First-principles data

When an O atom (bonded to 2 Ga and 1 Zn; to 3 Ga without the defect; 3.12 Å from the defect) at an O vacancy (charge +2; the missing O was bonded to 2 Ga and 1 Zn; nearest metals Zn at 2.2 Å, Ga at 2.4 Å, Ga at 2.9 Å, Zn at 3.3 Å and Ga at 3.3 Å) in a-Ga-Zn-O (cation ratio Ga:Zn = 5:1) is calculated with r²SCAN (remark: such values missed their lab check; a learned potential made the glass; includes a lasting rearrangement of the glass), the quadrupole coupling C_Q of ¹⁷O is 5.96 MHz and the field-gradient asymmetry η is 0.24.

When 2L MoSSe (SeMoS–SMoSe, AbA BcB stacking) (anion sites in capitals, lowest plane first, at a biaxial strain of -2%) is calculated with rev-vdW-DF2 with spin-orbit coupling (remark: not checked against measurements), the splitting of the top two valence bands at K is 72 meV and the mean electrostatic potential at the upper layer's atoms minus the lower's is -68.1 mV.